According to r²SCAN, C<sub>5</sub>Ta<sub>6</sub> (space group P3<sub>1</sub>12, no. 151) has a N_5d(E<sub>F</sub>) of Ta in states/(eV·Ta atom) of 0.36 and a N_2p(E<sub>F</sub>) of C in states/(eV·C atom) of 0.094.
At the r²SCAN level, Ag<sub>2</sub>AuBa<sub>8</sub>Pt (space group P2/m, no. 10) shows a plasma energy of 2.02 eV, an RMS Fermi velocity of 2.98 ×10⁵ m/s, a bulk resistivity × electron mean free path of 39.5 ×10⁻¹⁶ Ω m², a smallest intraband plasma frequency of 1.73 eV, a maximum plasma frequency of 2.26 eV and a best-axis ρλ of 31.8 ×10⁻¹⁶ Ω m².
According to r²SCAN, Co<sub>2</sub>FeNPt (space group P4/mmm, no. 123) has a magnetization of 1.39 T and a P(E<sub>F</sub>) of -72 %.
According to r²SCAN shifted to the HSE06 gap, NaNdS<sub>2</sub> (space group R-3m, no. 166) (remark: 4f levels left out) has a direct absorption onset at α = 1 μm⁻¹ of 3.72 eV, a calculated absorption onset relative to the band gap of 0.66 eV, a direct absorption onset at α = 10 μm⁻¹ of 3.78 eV, a direct-transition absorption coefficient α(589 nm) of 0.00 per μm and a maximum theoretical PV efficiency for a 0.5-micrometer-thick absorber (direct absorption only) of 0.4 %.
According to r²SCAN, Ag<sub>2</sub>RhSr<sub>5</sub> (space group C2/c, no. 15) has a volume per atom of 35.6 Å3/atom.
According to r²SCAN, DyS2 (space group P4/nmm) has an elastic stiffness C11 of 174 GPa, an elastic stiffness C12 of 74.5 GPa, an elastic stiffness C13 of 53.4 GPa, an elastic stiffness C33 of 189 GPa, an elastic stiffness C44 of 51.7 GPa and an elastic stiffness C66 of 31.1 GPa.
According to r²SCAN+U, MgO<sub>12</sub>Pu<sub>3</sub>Rb<sub>2</sub> (space group P-1, no. 2) has a nearest-neighbour Pu–O distance of 1.83 Å, a nearest-neighbour Mg–O distance of 2.04 Å and a nearest-neighbour Rb–O distance of 3.20 Å.
According to r²SCAN, Sr7Pd2Ag2 (space group Imm2) has an elastic stiffness C44 of 7.5 GPa, an elastic stiffness C55 of 15.7 GPa and an elastic stiffness C66 of 17.2 GPa.
At the GW (G0W0@r²SCAN) level, K<sub>4</sub>Ru<sub>2</sub>OCl<sub>10</sub> (tetrapotassium decachloro-μ-oxodiruthenate) (space group I4/mmm, no. 139) shows a calculated smallest direct gap of 2.31 eV, a QP renormalization factor Z<sub>VBM</sub> of 0.69, a Z<sub>CBM</sub> of 0.69, a bandgap calculated with spin–orbit coupling (SOC) of 2.24 eV and a calculated smallest direct gap including spin–orbit coupling (SOC) of 2.26 eV.
According to r²SCAN+U, FeO<sub>6</sub>Sc<sub>2</sub>V (space group P1, no. 1) has an occupation n_3d per Fe atom of 6.1, a Fe 3d-band center vs. VBM (occupied states) of -3.51 eV, an occupation n_3d per Sc atom of 1.2, a Sc 3d-band center vs. VBM (occupied states) of -4.39 eV, an occupation n_3d per V atom of 2.9 and a V 3d-band center vs. VBM (occupied states) of -3.79 eV.
According to r²SCAN+rVV10, Cl<sub>15</sub>OsTh<sub>6</sub> (space group Im-3m, no. 229) has a volume per atom of 31.9 Å3/atom.
At the r²SCAN+U level, Cu<sub>3</sub>O<sub>4</sub>Ti (space group C2/m, no. 12) shows a formation energy per atom of -1.64 eV per atom.